Simulation summary

hydroxylated wurtzite ZnO(0001), with 5.6 bridging OH per nm², surface Zn atom (bonded to 4 O; 1.3 Å below the adsorbate-free surface's top heavy atom; Zn-O 1.97 to 2.08 Å; one of 2 alike) beside reacted SiH4 (split into SiH3 (on O) and H (on Zn)), coverage 0.92 per nm²
functional: r²SCAN ΔSCF on r²SCAN+rVV10 geometries
remark: its lab check passed, but had no case like this; the slab has an unscreened polarization field; the slab's own field lowers the top's lines by roughly 0.2 eV against the substrate's; other products may be lower
core-level Zn 2p3/2 binding-energy shift (relative to the substrate's own line): 0.60 eV
initial-state part of the Zn 2p3/2 shift (relative to the substrate's own line): 0.36 eV